formula & symmetry & functional & remark & result \\
\hline
Ge1 Mn2 Rh1 & P4/mmm, tetragonal & WC & doubtful: the result may owe much to the strain of another method's geometry & electronic density of states near the Fermi level (within about 0.2 eV) 1.005 states/eV per atom; Fermi-surface average of vF 2.129 10⁵ m/s; spin polarization near the Fermi level -19.04 %; largest on-site spin moment 2.905 Bohr magnetons \\
Sr2Ag2Al & Immm & r2SCAN & - & electronic density of states near the Fermi level (within about 0.2 eV) 0.508 states/eV per atom; directionally averaged bare plasma frequency 3.791 eV; direction-averaged resistivity scaling figure of merit (ρ0λ) 20.75 10⁻¹⁶ Ω m² \\